| compound | symmetry | system | functional | remark | ¹⁷⁷Hf Fermi contact hyperfine interaction [MHz] | b(¹⁷⁷Hf) in A∥ = a + 2b [MHz] |
|---|---|---|---|---|---|---|
| monoclinic HfO2 | P21/c | F on O's site next to a vacancy of O, charge 0, spin 1/2, on the O site with 4 Hf at a mean 2.20 Å and the O site with 3 Hf at a mean 2.08 Å, about C1 symmetry, nucleus: Hf with 7 O at 2.04 to 2.27 Å, 3.57 Å from the atom with the most spin | PBEsol on HSE06 geometries | hardly checked against measurements for such a metal; the orbital term is left out, and may be large; the isotropic part lacks core polarization | 7.50 | -0.34 |